GaAs, nearest-neighbor V_As–Si_As pair, lowest formation energy configuration for each q; DFT-HSE06 (remark: the pair may not be bound; a charge isn't stable at this strain); Ev-referenced 0/-2 charge-state transition energy at +2% biaxial strain in the (001) plane, most favourable orientation: 0.962 eV